DFT results

amorphous phase of InGaZnO4 (3 K/ps quench), O atom (bonded to 1 In, 2 Ga and 1 Zn; 3.50 Å from the defect) at interstitial H (charge -1; as a hydroxyl; nearest metals Ga at 2.3 Å, Zn at 2.5 Å, Zn at 2.6 Å, In at 3.0 Å and Zn at 3.1 Å)
functional: r2SCAN
remark: not checked against measurements; a learned potential made the glass; it may ionize in a larger cell; metals trap two of the electrons, and in HSE06 such forms are almost never as stable as charge +1; without the cell's charged background, about 0.2 eV higher per unit of positive charge; with the core hole its sign may differ
initial-state chemical shift of the O 1s binding energy from its mean in the defect-free film: 0.17 eV
initial-state contribution to the O 1s binding energy shift, referenced to the same atom with no defect present: -0.17 eV